Computed values

r²SCAN+rVV10 predicts that AlMe2Cl adsorbed on bare rutile SnO2(110) (molecularly adsorbed at 0.78 per nm²) (remark: at best metastable, as a reacted form is lower in r2SCAN+rVV10) has a shortest Cl(adsorbate)-Sn(surface) bond length of 2.48 angstrom, a shortest Al(adsorbate)-O(surface) bond length of 1.82 angstrom and a largest Al-Cl bond length change, adsorbed minus free molecule of 0.317 angstrom.